DFT results

r²SCAN gives face-centered cubic aluminum a resistivity ρ at 300 K of 2.1 μΩ·cm. Measurements on Al (Fm-3m) find a resistivity of 2.6 μΩ cm (fcc, 273 K).